First-principles data

MoRh2Cu (I4/mmm, #139) was studied in r2SCAN, where its average QTAIM atomic volume of Mo equals 12.9 Å³, its average QTAIM atomic volume of Rh equals 15.2 Å³ and its average QTAIM atomic volume of Cu equals 11.0 Å³.